| crystal | space group | case | theory | remark | result |
|---|---|---|---|---|---|
| tetragonal RbScSe$_{4}$ | P4/nbm, #125 | - | r2SCAN+rVV10 | - | calculated E$_{g}$ (direct) 1.05 eV |
| Sc6Ge2BiSe3 | C2/m | - | r²SCAN | - | E$_{f}$ -1.38 eV atom⁻¹ |
| monoclinic CuVO$_{3}$ | Cm, #8 | - | r²SCAN | - | E$_{f}$ -1.87 eV atom⁻¹ |
| orthorhombic TaSeS$_{2}$ | Pnma, #62 | - | r²SCAN | - | perceptual lightness L* 65; a* 3; CIELAB yellow-blue coordinate b* 1; CIELAB chroma 3 |
| tetragonal Mg$_{2}$RhBi | P4/mmm, #123 | - | r²SCAN | - | nearest-neighbour Mg–Rh distance 2.69 Å; d$_{NN}$(Bi–Bi) 3.23 Å |
| monoclinic NaMnBrF$_{2}$ | P2$_{1}$/m, #11 | - | r2SCAN+U | - | effective hole mass parallel to b 10 m0; m$_{h}$ at 3° to the (001) plane normal 17 m0; hole mass 3° off the a-axis 30 m0 |
| Ta3CrGa2C2 | P3m1 | - | r²SCAN | - | net magnetization 0.00 Bohr magnetons per atom |
| orthorhombic Ni$_{2}$RhCu | Pmmm, #47 | - | r²SCAN | - | calculated electronic band gap 0.00 eV |
| Ti2WAl | Fm-3m | - | r²SCAN | metallic, and in good metals electrons carry most of the heat | κ$_{el}$ at room temperature from the Wiedemann–Franz relation 20 W/mK; Pugh ratio (K/G) 2.68; longitudinal sound velocity 5.58 km/s; transverse acoustic velocity 2.78 km/s; average sound velocity 3.12 km/s; θ$_{Debye}$ 370 K; amorphous limit of the lattice thermal conductivity 0.98 W/mK |
| trigonal Zr$_{2}$O | P312, #149 | - | r²SCAN | - | volume 16.0 Å^3/atom |
| monoclinic Cs$_{4}$Y$_{2}$O$_{4}$(O$_{2}$) | C2/m, #12 | - | r²SCAN | - | E$_{hull}$ 72 meV per atom; cohesive energy per atom 4.57 eV atom⁻¹; volumetric mass density 5.19 g/cc |
| monoclinic AgZnAsS$_{3}$ | Cc, #9 | - | r²SCAN | - | nearest-neighbour As–S distance 2.25 Å; nearest-neighbour Zn–S distance 2.32 Å; nearest-neighbour Ag–S distance 2.54 Å |
| cubic ScMgPdAg | F$\bar{4}$3m, #216 | - | r²SCAN | - | Drude plasma energy ħΩ_p 6.21 eV; square root of the mean-square Fermi velocity 6.55 ×10⁵ m/s; product of resistivity and mean free path 8.91 ×10⁻¹⁶ Ω m² |
| cubic Sc$_{3}$AgC | Pm$\bar{3}$m, #221 | - | r²SCAN | - | ħω_p (intraband, unscreened) 2.81 eV; lowest plasmon energy 12.89 eV; solar absorptance of an opaque sample 55 %; T$_{lum}$ (film thickness 10 nm) 23 %; mean imaginary dielectric constant ε₂ due to interband transitions at wavelengths of 800 to 2500 nm 12 |
| monoclinic Zr$_{2}$Ir$_{4}$Zn$_{3}$ | C2/m, #12 | - | r²SCAN | - | Bader volume averaged over Zr sites 12.0 Å³; Bader volume averaged over Ir sites 19.9 Å³; Bader volume averaged over Zn sites 11.8 Å³ |
| Rh2TaSi | I4/mmm | - | r²SCAN | - | shear modulus μ 52.7 GPa; Young's modulus of elasticity 148 GPa; negative ratio of transverse to axial strain 0.40; volumetric mass density 12.1 g/cc; bulk modulus B 257 GPa; universal anisotropy 8.0 |
| Fe2OF3 | Cm | - | HSE06 | - | calculated E$_{g}$ (direct) 1.60 eV |
| monoclinic Bi$_{2}$MgCoO$_{6}$ | P2$_{1}$/c, #14 | - | r2SCAN+U | - | nearest-neighbour Co–O distance 1.91 Å; nearest-neighbour Mg–O distance 2.06 Å; nearest-neighbour Bi–O distance 2.25 Å |
| orthorhombic Sr$_{3}$GeBr$_{2}$ | Immm, #71 | - | r2SCAN+rVV10 | - | a-axis electron effective mass 0.22 m0; electron effective mass m$_{e}$* along the c direction 0.37 m0; electron effective mass along b 0.84 m0 |
| triclinic Mn$_{6}$O$_{7}$F$_{5}$ | P1, #1 | - | r2SCAN+U | - | net magnetization 0.00 Bohr magnetons per atom |
| tetragonal LaUO$_{2}$I$_{2}$ | P4mm, #99 | - | r2SCAN+rVV10 | - | net magnetization 0.00 Bohr magnetons per atom |
| Sr2ScReO6 | P21/c | - | r²SCAN | - | E$_{hull}$ 0.0 meV per atom; cohesive energy per atom 6.17 eV atom⁻¹; volumetric mass density 6.51 g/cc; formation energy E$_{f}$ calculated with spin–orbit coupling (SOC) -2.944 eV atom⁻¹ |
| orthorhombic C$_{7}$H$_{6}$Cl$_{2}$OS | P2$_{1}$2$_{1}$2$_{1}$, #19 | - | r2SCAN+rVV10 | - | energy separation ΔE to the next valence band 0.00 eV |
| orthorhombic VFeCoIr | Pmmm, #47 | 193Ir Mössbauer spectrum | r²SCAN | - | δ$_{IS}$ (Ir, rel. to Ir metal) 1.39 mm/s |